First-principles data

formula & symmetry & method & formation energy per atom [eV per atom] \\
\hline
Pb$_{2}$PtSe$_{2}$ & P1 & r2SCAN & -0.47 \\
SrCo$_{2}$F$_{6}$ & P$\bar{3}$1m & HSE06 & -3.03 \\